DFT results

Q: What does DFT-PBEsol give for a (110)-oriented Au1 Ca1 Sn1 Y1 surface (F-43m) (12.9 Å thick film)?
A: The D(E) averaged from about 0.2 eV below to about 0.2 eV above E_F is 0.405 states/eV per atom.

Task: estimate the DFT-r2SCAN result for the (11-20) surface of SrLaZn2Si2 (P-3m1) (4.2 Å film).
Answer: D(E) averaged from about 0.2 eV below to about 0.2 eV above E_F 0.992 states/eV per atom

Q: What does HSE12s give for Cr1 Fe1 Sb4 (P2/m)?
A: The D(E) averaged from about 0.2 eV below to about 0.2 eV above E_F is 0.155 states/eV per atom, the spin polarization near the Fermi level is -10.23 % and the maximum site-projected spin moment is 3.658 μ_B.

Q: What does TM give for a (010)-oriented Al1 Ni5 surface (Pmmn) (11.1 Å thick film)?
A: The D(E) averaged from about 0.2 eV below to about 0.2 eV above E_F is 1.066 states/eV per atom, the spin polarization near the Fermi level is -54.52 % and the maximum site-projected spin moment is 0.475 μ_B.

Q: What does MS0 give for a thin film exposing the (010) face of Ag1 In5 (thickness of about 13 Å, with substitution of the outermost In by Pb) (remark: doubtful)?
A: The D(E) averaged from about 0.2 eV below to about 0.2 eV above E_F is 0.438 states/eV per atom.

Q: What does WC give for a (110)-oriented Bi2 Hg1 Sn1 surface (Fm-3m) (10.8 Å thick film) (remark: doubtful)?
A: The D(E) averaged from about 0.2 eV below to about 0.2 eV above E_F is 0.527 states/eV per atom.

Q: What does MS1 give for Cr1 N1 Ti1 (P4/nmm)?
A: The D(E) averaged from about 0.2 eV below to about 0.2 eV above E_F is 0.581 states/eV per atom.

Task: estimate the GAM result for Cu2 Nb1 Zn3 (P4/mmm).
Answer: D(E) averaged from about 0.2 eV below to about 0.2 eV above E_F 0.370 states/eV per atom

Task: estimate the DFT-r2SCAN result for 1T-TiSSe (P3m1).
Answer: D(E) averaged from about 0.2 eV below to about 0.2 eV above E_F 0.172 states/eV per atom and mean magnitude of the group velocity on the Fermi surface 2.854 10⁵ m/s

Task: estimate the DFT-HSE06 result for Sc2ZnGa (Fm-3m).
Answer: D(E) averaged from about 0.2 eV below to about 0.2 eV above E_F 0.454 states/eV per atom and mean magnitude of the group velocity on the Fermi surface 4.597 10⁵ m/s

Task: estimate the DFT-r2SCAN result for a (100)-oriented Cr1 N2 Nb2 Ta1 surface (P4/nmm) (6.1 Å thick film).
Answer: D(E) averaged from about 0.2 eV below to about 0.2 eV above E_F 0.752 states/eV per atom

Task: estimate the DFT (LDA) result for a (10-10)-oriented In2 Mg1 P2 surface (P63/mmc) (10.2 Å thick film).
Answer: D(E) averaged from about 0.2 eV below to about 0.2 eV above E_F 0.620 states/eV per atom